Simulation summary

crystal  space group  case  functional  remark  result
Ru(CH₂C(CH)CH₂) adsorbate on the Ru(10-15) slab  -  -  optB88-vdW//rev-vdW-DF2  the same calculation in rev-vdW-DF2 missed its lab check  formation energy E_f with respect to solid ruthenium and gaseous CH₄ and H₂ 2.86 eV
amorphous SiO2 with 4.1 OH per nm²  -  etch step (*O)2SiF2 + PF5(g) → (*O)SiF3 + *OPF4 (PF5 breaking the Si-O back bond; once the site has reacted with 1 HF), at the Si that starts bonded to F at 1.57, F at 1.58, O at 1.59 and O at 1.61 Å, whose 1.59 Å bond breaks, 1.45 nm² cell  RPBE//r²SCAN+rVV10  not checked against measurements; one patch of a glass that a learned potential made; one site of one small amorphous model; the surface is metastable, as it has a lower form  energy change on adsorption of the intact reactant (negative if bound) 0.31 eV; product energy minus the sum of the isolated reactant energies 0.07 eV
amorphous InGaZnO₄ surface with an OH density of 6.9 nm⁻²  -  HfCl4 adsorbed on a full inhibitor layer of butanethiol (bound by BuSH + OH* → C4H9S* + H2O; 5.2 per nm²), 1.16 nm² cell  transition-state theory on r²SCAN+rVV10  not checked against measurements; one patch of a glass that a learned potential made; the slab has a lower form; with estimated vibrations  log10 of the rate constant for non-dissociative desorption in s⁻¹ at 150 °C 12.9
CH₃CH₂OH on the (111) surface of iridium  -  -  r²SCAN+rVV10//rev-vdW-DF2  the same calculation in rev-vdW-DF2 missed its lab check on binding energies  free energy of adsorption with harmonic vibrational contributions at 200 °C and 10 Pa 0.23 eV; free energy of adsorption with harmonic vibrational contributions at 300 °C and 10 Pa 0.48 eV; free energy of adsorption with harmonic vibrational contributions at 400 °C and 10 Pa 0.72 eV
SiC  P63mc  slip by 1/3[-1100] on (0001), 4H polytype, in the glide set, under 2% compressive biaxial strain in the plane  r²SCAN  -  length of the slip vector, b 1.741 Å
CH₃CHO* + O* → CH₃CO* + OH* on Mo(110)  -  -  harmonic transition-state theory on optB88-vdW//rev-vdW-DF2  the same calculation in rev-vdW-DF2 missed its lab check on barriers; a lower path, on which other bonds change too, may exist  log10 k_fwd (s⁻¹ per site, unit coverages) at 200 °C -2.8; log10 k_fwd (s⁻¹ per site, unit coverages) at 300 °C 0.0; log10 k_fwd (s⁻¹ per site, unit coverages) at 400 °C 1.9; 300 °C reverse rate constant per site at unit coverages, log10(k/s⁻¹) 4.6
diamond cubic Si  Fd-3m  Pt on Si's site next to interstitial F, charge 0, C1 but nearly Cs symmetry, local vibrational mode: the only one, mainly a stretch of Si-F  r²SCAN  -  mode frequency (harmonic) 572 cm^-1; harmonic vibrational frequency (64-site supercell, single k-point) 587 cm^-1; harmonic vibrational frequency with silicon-30 substituted for silicon-28 at a site 1.72 Å from the defect's fluorine atom 567 cm^-1
a free-standing (110) film of 2 cation layers cut from tetragonal (P42/nmc) HfO2  -  indexed on a 3.6 × 3.6 × 5.2 Å cell, with 2 H2O taken up on each face per 26 Å² cell  LDA on r²SCAN+rVV10 geometries  not checked against measurements  energy with respect to the bulk monoclinic (P21/c) phase and isolated H₂O at 0 K -414.6 meV per cation; E(parent bulk) − E(monoclinic P21/c bulk) 114.6 meV per cation